{"formula": "splitting of surface-bound PO into adsorbed oxygen and phosphorus atoms on Al/Ir-terminated IrAl(110)", "xc": "optB88-vdW//rev-vdW-DF2", "remark": "the same calculation in rev-vdW-DF2 missed its lab check", "reaction barrier measured from the adsorbed reactant [eV]": 0.60}